Simulation summary

According to HSE06 on r2SCAN+rVV10 geometries, zinc blende GaN co-doped with 25% Zn and 8.33% W on the cation sites (cell and ions relaxed to zero stress, single Ga32Zn12W4N48 SQS cell) (remark: not checked against measurements) has a relative energy (wurtzite phase = 0) of -36.9 meV per formula unit.

According to HSE06, the Ti_Hf–C_O complex in monoclinic HfO2 (P21/c, monoclinic) (charge +1, spin 1/2, on the O site with 3 Hf at a mean 2.08 Å, about C1 symmetry, nucleus: O with 1 C at 1.39 Å, 1 Ti at 2.06 Å and 2 Hf at 2.34 to 2.56 Å, 1.39 Å from the atom with the most spin) (remark: this charge is never the stable one) has a ¹⁷O Fermi contact term of -14.7 MHz, an anisotropic ¹⁷O hyperfine coupling constant b (A∥ = a + 2b) of -18.1 MHz, a quadrupolar coupling constant χ of oxygen-17 of -6.96 MHz, an asymmetry of the EFG tensor of 0.16, a Voronoi spin population of the atom of 0.110 electrons and a s contribution to the site's PAW-sphere spin magnetisation of 0.002 electrons.

According to r2SCAN, Be on B's site next to a vacancy of N in BN (F-43m) (in its lowest form at each charge) (remark: not checked against measurements) has a relaxation volume of the defect with charge 0 of 0.5 Å^3, a formation energy sensitivity to equibiaxial tensile strain in the (001) plane for the defect with charge 0, ∂E_form/∂ε of -19 meV/%, a rate of change of the formation energy with uniaxial-stress tensile strain along [110], q = 0, lowest value over orientations of -25 meV/% and a strain derivative of the defect formation energy for uniaxial stress along [110] (tensile strain positive), charge state 0, maximum over defect orientations of 6 meV/%.

According to rev-vdW-DF2, CH3OH* → CH2OH* + H* on Rh(111) with 2.5 nm⁻² of preadsorbed N,N'-dimethylacetamidinate (1.57 nm² cell, Me-amd: N,N'-dimethylacetamidinate) (remark: this method missed its lab check on clean surfaces' barriers; it binds differently on the clean surface; the clean surface's cell may differ in width) has a ΔETS relative to the clean surface (gas-phase reference for both) of 0.06 eV.

According to DD-RSH-CAM, the point defect Al_Zr in tetragonal ZrO2 (remark: this method missed its lab check) has a (+1/+3) CTL above the VBM of 2.12 eV, a (+1/+3) CTL below the CBM of 4.52 eV and a (-1/+1) CTL above the VBM of 2.23 eV.

At the DD-RSH-CAM level, the point defect Rh_Nb in B-Nb2O5 shows a no-phonon line energy for hole trapping by the defect in charge state -2 of 2.42 eV, a lattice reorganization energy λ (h⁺ capture, initial q = -2) of 1.02 eV, an average phonon energy for hole capture in charge state -2 of 70 meV, a lower limit on the Huang–Rhys factor for hole capture by a center of charge -2 of 14.6, a ΔEb (classical, nonradiative hole capture, q = -2) of 0.48 eV and a luminescence peak if a centre of charge -2 captures a hole radiatively of 1.40 eV.

At the r2SCAN level, an In dangling bond (backed by two P and one O) with added Cl near the interface of HfO2 on In-terminated InP(001) (1.0 Å into the InP from interface 2, the lower cation-terminated (001) face of InP against HfO2) (remark: one site in one model; a lower structure may be missing; the passivant also bonds to other atoms; the same calculation in HSE06 missed its lab check) shows a (+2/0) charge transition level above the VBM of InP of 0.15 eV.

At the ωB97X-D3(BJ) level, the gas-phase oxidative addition Ir(CH2CHCH2)(CO)2 + CH4 → IrH(CH2CHCH2)(CH3)(CO)2 shows a Hirshfeld partial charge on the Ir atom of the first reactant of 0.00 e, a reacting C-H bond distance in reactant 2 of 1.10 angstrom, a Mayer bond index for the C-H bond that reacts in the second reactant of 1.00 and a carbon partial charge in reactant 2 (Hirshfeld scheme) of -0.17 e.

At the HSE06 ΔSCF on r2SCAN geometries level, an O atom (neighbours Ga at 1.81 Å (which has 4 O), Zn at 1.99 Å (4 O), In at 2.17 Å (5 O); 2.47 Å from the defect) at an O vacancy (charge +2; the missing O was bonded to 2 In, 1 Ga and 1 Zn; nearest metals Zn at 2.3 Å, In at 2.5 Å, In at 2.7 Å, Ga at 2.9 Å and In at 3.1 Å) in non-crystalline In–Ga–Zn oxide with [In]:[Ga]:[Zn] = 3:1:1 (remark: not checked against measurements; a learned potential made the glass; without the cell's charged background, about 0.2 eV higher per unit of positive charge) shows a ΔEB(O 1s) with respect to the pristine-film O average of 0.33 eV.

At the PBEsol ΔSCF on r2SCAN+rVV10 geometries level, a surface Si atom (bonded to 3 N, and to O of the adsorbate; 0.2 Å below the adsorbate-free surface's top heavy atom) beside reacted O2 (turned into HO2 (with H from the slab, on Si)) on β-Si3N4(0001) with 6.0 Si-H and 6.0 NH per nm² (coverage 0.67 per nm²) (remark: its lab check passed, but had no case like this; other products may be lower) shows a Si 2p3/2 binding energy (referenced to the vacuum level of the adsorbate-free surface, calibrated to one measured line) of 105.76 eV and an EB(Si 2p3/2) − EB(substrate Si 2p3/2) of 0.25 eV.

According to r2SCAN+rVV10, a free-standing (001) film of 6 cation layers cut from θ (C2/m) Al2O3 (indexed on a 11.8 × 2.9 × 5.6 Å cell, 2×1 cell, with 2 HF taken up on each face per 34 Å² cell) (remark: not checked against measurements) has an average adsorption energy E_ads per HF molecule, referenced to the clean slab (negative if favourable) of -3.185 eV.

At the RPBE level, diffusion of the Ni self-interstitial along the coincidence interface of NiAl(110) with Ta-terminated WC-type TaN(0001) (13:20 coincidence cell, rotation angle 16.1°, TaN strained by 1.5% and -0.6%) (remark: the same calculation in r2SCAN missed its lab check; an idealized interface) shows a segregation energy relative to the same defect in bulk NiAl (negative = favourable) of -2.54 eV.

According to r2SCAN on r2SCAN+rVV10 geometries, reacted SiHCl3 (split into Cl2HSi (on Ga and O) and Cl (on Ga)) on clean (010) surface of β-Ga2O3 (coverage = 0.73/nm2) (remark: the surface is metastable, as it has a lower form; other products may be lower) has a ΔVL on adsorption with respect to the adsorbate-free substrate of -0.42 eV.

According to HSE06, an N vacancy near the interface of SiO2 on Si3N4 (model 2) (interface 2, depth 1.2 Å into a-Si3N4, 3 silicon neighbors) (remark: one site in one model; the defect moves or rebonds away from this site; this method missed its lab check) has an effective correlation energy U for defect charge q = 0 of -1.55 eV.

According to TASK, a silicon vacancy near the interface of HfO2/SiO2 on Si0.75Ge0.25(001) coherently strained to Si (depth 7.3 Å into Si0.75Ge0.25 from interface 4 (bottom Si0.75Ge0.25(001)/SiO2 interface), bonded to 1 Ge and 3 Si) (remark: one site in one model; a nearby site is lower; a lower state of another sort isn't counted; includes a wider rearrangement of the stack; not converged with the cell's size; the same calculation in HSE06 missed its lab check) has an effective correlation energy U for defect charge q = -1 of 0.30 eV.

At the HSE06-D3(BJ) on r2SCAN+rVV10 geometries level, a bilayer of boron phosphide on MoSSe (Se-Mo-S from the bottom) in AbA Ca stacking (sites labeled bottom to top, uppercase for anions and lowercase for cations, strained to the same lattice parameter) (remark: not checked against measurements; sensitive to the layer spacing, which this method didn't relax) shows a ΔE w.r.t. AbA Bc stacking of 48.33 meV per unit cell.

According to r2SCAN with HSE06 band edges, the point defect Re_Y in monoclinic YAl3N4 (Cm, monoclinic) (atomically ordered alloy) (remark: spin-orbit coupling matters here, and is left out; less sure for a partly filled d or f shell; a charge may not be stable; an unsure finite-size correction; the carriers may be the host's own; the host's gap may be too narrow) has a (+3/+4) CTL above the VBM of 0.28 eV and a (+3/+4) CTL below the CBM of 3.43 eV.

At the harmonic transition-state theory on optB88-vdW//rev-vdW-DF2 level, Rh(CH2CHCH2)(CO)2(ad) → Rh(CH2CHCH2)(CO)(ad) + CO(ad) on RhSi(011) (MnP prototype, axis lengths b < a < c, Si-terminated) with Si precoverage 12.6 nm⁻² (simulation cell of 1.58 nm² in the surface plane) (remark: the same calculation in rev-vdW-DF2 missed its lab check on clean surfaces' barriers; the barrier may be too high, as the path starts above the reactants' lowest state; the search may have missed a lower arrangement of the layer; may be too fast, as any rise to the separated fragments isn't counted) shows a log10 of the reactive sticking coefficient at 300 °C of 0.0.

At the HSE06 on r2SCAN geometries level, an O atom (neighbours Ga at 1.85 Å (which has 3 O), Ga at 1.91 Å (4 O), Ga at 2.04 Å (5 O); 2.05 Å from the defect) at an O vacancy with one H 2.0 Å away (charge 0; as H on metal; the missing O was bonded to 2 Ga and 1 Zn; the metals nearest to the vacant site are Ga at 1.6 Å, Zn at 2.1 Å, Ga at 2.3 Å, Ga at 3.1 Å and Zn at 3.1 Å) in non-crystalline In–Ga–Zn oxide with [In]:[Ga]:[Zn] = 1:2:1 (remark: not checked against measurements; a learned potential made the glass; this form is never the stable one in HSE06) shows a ¹⁷O isotropic hyperfine coupling constant of -34.8 MHz, a principal ¹⁷O HFCC (smallest in magnitude) of -26.0 MHz, a ¹⁷O hyperfine principal value (intermediate in magnitude) of -26.6 MHz and an oxygen-17 principal hyperfine parameter A of largest magnitude of -51.9 MHz.

At the transition-state theory on rev-vdW-DF2 level, one V atom adsorbed on θ-TaN(0001) with NH occupying every site of the next N layer (remark: the same calculation in r2SCAN+rVV10 missed its lab check on barriers; an idealized termination) shows a Γ_hop per path in the easiest direction at 25 °C of 7.4e-17 s⁻¹, a Γ_hop per path in the easiest direction at 100 °C of 5.4e-11 s⁻¹, a Γ_hop per path in the easiest direction at 250 °C of 0.00026 s⁻¹ and a Γ_hop per path in the easiest direction at 400 °C of 1.3 s⁻¹.

According to r2SCAN, interstitial B in Zn4SeS3 (P-43m) (an ordered alloy) (remark: the spin is unsure; a lower state may be missing) has an unpaired electron number in the q = +3 state of 0.0, an unpaired electron number in the q = +1 state of 0.0, an unpaired electron number in the q = 0 state of 1, an unpaired electron number in the q = -1 state of 0.0 and a B local moment for q = 0 (PAW sphere) of 0.20 Bohr magnetons.

According to r2SCAN-D4//ωB97X-D3(BJ), the gas-phase reaction WH3(O)F + H2 → WH4(O) + HF (remark: the same calculation in ωB97M-V missed its lab check on transition metals' reaction enthalpies) has a heat of reaction ΔH at 298 K of 200.3 kJ mol⁻¹.

According to r2SCAN+rVV10, a Cl atom (in Cl3Hf; bonded to Hf; Cl-Hf 2.30 Å) of the adsorbed product of the step S-H* + HfCl4 → S-HfCl3* + HCl on dimerized Ge(100) (2×1) fully covered by SH/H pairs, one per dimer, with the SH groups in line along one side of the row (coverage = 0.78/nm2) (remark: the product may have lower forms) has a z coordinate relative to the highest non-hydrogen atom of the slab without adsorbate of 2.9 angstrom.

At the HSE06 level, Co on Hf's site in HfSiO4 (I41/amd) (net spin 6 μB at charge +1 and 5 μB at charge 0) (remark: the same atoms are lower as another defect; the spin is unsure; such values missed their lab check) shows an effective mode energy in charge state +1, one-dimensional +1/0 configuration coordinate of 28 meV, a relaxation energy in charge state 0, from the equilibrium geometry of charge state +1 of 1.25 eV, a mean number of phonons emitted (Huang–Rhys factor) on relaxing in charge state 0 from the charge +1 geometry of 31, an effective mode energy in charge state 0, one-dimensional +1/0 configuration coordinate of 34 meV and a full width at half maximum of the emission band at 0 K for electron capture at charge +1 of 0.51 eV.

At the r2SCAN with a full core hole level, an O atom (neighbours Ga at 1.84 Å (which has 4 O), In at 2.08 Å (5 O), In at 2.19 Å (5 O); 2.13 Å from the defect) at an O vacancy (charge +2; the missing O was bonded to 2 In and 1 Ga; nearest metals Ga at 2.0 Å, In at 2.3 Å, In at 2.6 Å, Ga at 2.9 Å and Ga at 3.7 Å) in In-Ga-O in the amorphous phase (In:Ga at. ratio 2:1) (1 eV broadening, energies calibrated against the measured ZnO peak) (remark: not checked against measurements; a learned potential made the glass) shows a peak absorption cross section at the oxygen K edge (1st peak out of 3) of 0.91 Mb, a peak absorption cross section at the oxygen K edge (2nd peak out of 3) of 0.74 Mb and an O K-edge NEXAFS cross section at the 3rd of 3 maxima of 0.37 Mb.

At the r2SCAN on r2SCAN+rVV10 geometries level, one CO2 molecule in amorphous As2Se3 network (at the bottleneck of one simulation cell, centered 1.62 Å from the nearest atom of the unperturbed glass, shortest guest–host contact O···Se 3.04 Å) (remark: not checked against measurements; a learned potential made the glass) shows an Ea for permeation (highest transition state on the easiest route through the glass vs. the free gas) of 0.70 eV and a bottleneck energy of the easiest diffusion path through the glass, relative to the most stable site of 0.79 eV.

According to ωB97M-V/SMD//B3LYP-D4, the second transition state in the aqueous cleavage of the Si-N bond of Si(CH3)2(NH2)-NHSiH3 (a cluster model of SiCN) by HF with H3PO4 (3 further explicit waters, etchant at 1 mol/L, its parts already together, associative path; at this point: H transfer) has a WBI of the Si–N bond to the leaving group of 0.68, an IAO-derived charge of the silicon center of 1.61 e and an IAO atomic charge on the departing N atom of -1.08 e.

According to transition-state theory with Eckart tunneling on r2SCAN-D4//ωB97X-D3(BJ), the vapor-phase conversion of ZrCl4 to Zr((CH3)3CNH)Cl3 by protonolysis with (CH3)3CNH2 (byproduct HCl) (remark: the same calculation in ωB97M-V missed its lab check on rates) has a log₁₀ of the rate coefficient in cm³ molecule⁻¹ s⁻¹ at 100 °C in the high-pressure limit of -22.2, a log₁₀ of the rate coefficient in cm³ molecule⁻¹ s⁻¹ at 200 °C in the high-pressure limit of -20.4, a log₁₀ of the rate coefficient in cm³ molecule⁻¹ s⁻¹ at 300 °C in the high-pressure limit of -19.3 and a log₁₀ of the rate coefficient in cm³ molecule⁻¹ s⁻¹ at 400 °C in the high-pressure limit of -18.4.

According to r2SCAN, the point defect Ar_i in cubic ZrN (Fm-3m, cubic) (most stable site, Ar takes a site of N and pushes that atom out, Ar next to 4 N and 6 Zr, host N displaced off the lattice sites) has a shortest argon-nitrogen distance of 2.33 angstrom, a shortest argon-zirconium distance of 2.40 angstrom and an Ar–vacancy distance (vacancy on the nearest ideal N site) of 0.56 angstrom.

At the r2SCAN+rVV10 level, 1T-HfS2 monolayer, free-standing, with adjacent upper-face and lower-face S vacancies at minimum separation and one Cd atom (remark: not checked against measurements) shows an Eb for penetration through the sheet, from the landing site of 1.95 eV.

At the r2SCAN level, an In atom (bonded to 5 O; to 6 O without the defect; 2.68 Å from the defect) at an O vacancy (charge +2; the missing O was bonded to 4 In; nearest metals In at 2.4 Å, In at 2.4 Å, In at 2.6 Å, In at 2.7 Å and In at 3.6 Å) in amorphous In-Zn oxide (In:Zn = 5:1) (remark: such values missed their lab check, which had only other elements; a learned potential made the glass) shows a ¹¹⁵In NQCC (C_Q) of 319 MHz and an asymmetry ηQ of the quadrupole coupling tensor of 0.67.

At the HISS level, the N_O centre near the interface of Al2O3-capped Al0.25Ga0.75N(0001) (a-Al2O3/Al0.25Ga0.75N(0001) Ga-face, interface 1, 2.8 Å into the a-Al2O3, site bonded to 4 Al) (remark: one site in one model; includes a wider rearrangement of the stack; its depth differs with its charge; the same calculation in HSE06 missed its lab check) shows an effective correlation energy U for defect charge q = +2 of 0.23 eV, an effective correlation energy U for defect charge q = +1 of 1.38 eV and an effective correlation energy U for defect charge q = 0 of -1.21 eV.